HISS predicts that the (110) surface of Nb5Mn4Ru in P4/mmm (4.3 Å film) has a calculated band gap of 0.00 eV.
EAM (force field) predicts that AlAuNiZr in P3̄m1 has a bulk modulus of 109 GPa.